Calculated properties

We ran DFT-r2SCAN on O migration by the interstitial mechanism in VSi2 (P6222) (at the highest saddle for diffusion in three dimensions, O next to 2 Si and 1 V) and found that its minimum O-Si distance is 1.70 Å, its minimum O-V distance is 1.86 Å, its shortest distance from O to any Si site of the undistorted host lattice is 1.43 Å and its site-to-site distance d for the O jump is 2.82 Å.